First-principles data

compound	symmetry	case	theory	remark	result	lab value
CuAu-ordered Ga2AsP	P-4m2	-	HSE06	-	volume per atom 21.6 Å^3/atom	-
Na3Li2SrNbNiAs4	P1	-	HSE06	-	calculated E_gap 0.98 eV	-
beta-PbLi	-	-	r2SCAN	-	bulk modulus B_0 35 GPa	-
SnAg3	P63/mmc, No. 194	-	r2SCAN	-	degree of current spin polarization (negative when minority-spin dominated) 0.00 %; smallest unscreened plasma frequency for any polarisation direction 6.11 eV; max. eigenvalue of the ω_p tensor 6.51 eV; ρλ product 13.5 10⁻¹⁶ Ω m²; best-axis resistivity scaling figure of merit ρ_0 × λ 12.2 10⁻¹⁶ Ω m²; ρλ figure of merit along the least favorable axis 14.3 10⁻¹⁶ Ω m²	-
LiB3O5	P21, No. 4	temperature: 300	r2SCAN	-	κ_L along c at 300 K (r2SCAN-BTE) 3.42 W/(m K)	LiB3O5 (Pna21): thermal conductivity 3.6 W/(m K) (single crystal, direction-dependent)
SnPtO4	P2/m, No. 10	-	r2SCAN	-	volume per atom 12.8 Å^3/atom	-
FeNbSb	F-43m, No. 216	-	r2SCAN	-	mass density 8.64 g/cm^3; energy above the convex hull of competing phases -19 meV/atom; cohesive energy 4.80 eV per atom	-
NiMgO3	R-3, No. 148	-	r²SCAN, at 300 K with vibrations	-	V(300 K) from r2SCAN with phonon contributions 9.40 Å^3/atom	-
Co2HgO4	Fd-3m, No. 227	-	r²SCAN+U	-	heat of formation -0.95 eV per atom	-
OsSiS	Pmn21, No. 31	temperature: 300, mass of: Os, mass: 300.0	Boltzmann equation in the hybrid HSE06, with Os's mass set to 300	-	average lattice thermal conductivity at 300 K from the Boltzmann transport equation (HSE06, mass of one element changed) 39.45 W/(m K); largest eigenvalue of the κ_l tensor at 300 K (Peierls–Boltzmann equation, HSE06, mass of one species rescaled) 46.06 W/(m K); lattice thermal conductivity along the least conductive direction at 300 K (BTE, HSE06, atomic mass of one element changed) 35.49 W/(m K); lattice thermal conductivity anisotropy ratio κ_max/κ_min at 300 K (BTE, HSE06, one element's mass changed) 1.30; average κ_L without isotope scattering at 300 K (HSE06 BTE, one element's mass modified) 41.21 W/(m K); average fractional linewidth Γ/ω at T = 300 K from the HSE06 phonon BTE with a fictitious mass for one atomic species 0.45 %	-
SnIn2MgN4(210) surface	Pmn21, No. 31	-	r2SCAN	-	surface formation energy 1.59 J m-2	-
PtNiO3	R3c, No. 161	-	r2SCAN	-	mass density 9.67 g/cm^3; energy above the convex hull of competing phases 31 meV/atom; cohesive energy 4.60 eV per atom	-
CaGd2ThAs4	P2/m	-	HSE06	-	calculated E_gap 0.00 eV	-
NaSbSe2	R-3m, No. 166	-	r2SCAN	without LO-TO splitting	highest phonon wavenumber at q = 0 (without LO–TO splitting) 192 cm-1	-
ordered InSe0.5S0.5	R3m, No. 160	-	r2SCAN	-	heat of formation -0.69 eV per atom	-
SnNaSb	P63mc, No. 186	-	HSE06	-	heat of formation -0.28 eV per atom	-
La2O3	R-3c, No. 167	temperature: 300	HSE06	-	κ_L along the highest-κ_L direction (BTE, HSE06, 300 K) 5.96 W/(m K); κ_L,avg (300 K, isotopically pure, BTE, HSE06) 5.57 W/(m K); relative contribution of four-phonon processes to the scattering of heat-carrying modes at 300 K, from the Boltzmann transport equation with HSE06 4.5 %; cutoff MFP giving half of the total lattice thermal conductivity at 300 K by the BTE with the HSE06 hybrid functional 52.3 nm; lattice thermal conductivity κ_a at 300 K (Boltzmann transport, HSE06 hybrid functional) 5.96 W/(m K); HSE06 phonon thermal conductivity in the b direction at 300 K from Boltzmann transport theory 5.96 W/(m K)	-
Be5GeAs2Se4	P-4m2, No. 115	-	r²SCAN+rVV10	-	bulk modulus B_0 80 GPa	-
CuAg2PSe4	Pmn21, No. 31	-	r2SCAN	-	heat of formation -0.16 eV per atom	-
PbP	I4mm, No. 107	-	r2SCAN	-	magnetic moment 0.00 Bohr magnetons per atom	-
NbBa2O4	I4/mmm, No. 139	-	r2SCAN	-	mass density 6.36 g/cm^3; energy above the convex hull of competing phases 6 meV/atom; cohesive energy 6.15 eV per atom; density of states at the Fermi level 0.30 per eV per atom	-
Cu2MgLi3Si2	P-4m2, No. 115	-	r2SCAN	-	magnetic moment 0.00 Bohr magnetons per atom	-
WLuLaB6(120) surface	Pbam, No. 55	-	r2SCAN	-	surface formation energy 2.28 J m-2	-
ordered Zr0.5Ti0.5Ru2Ge	P4/mmm, No. 123	temperature: 300	Boltzmann equation in r²SCAN	-	κ_l,avg at T = 300 K (r²SCAN) 17.3 W/(m K); lattice thermal conductivity along the least conductive direction at 300 K (BTE, r2SCAN) 16.87 W/(m K); max/min LTC anisotropy at 300 K (DFT-r2SCAN + BTE) 1.04; ⟨Γ/ω⟩ (phonon BTE, r2SCAN, 300 K) 0.30 %; wave-like tunneling fraction of the lattice thermal conductivity at 300 K from the Boltzmann transport equation with r2SCAN 1.00 %	-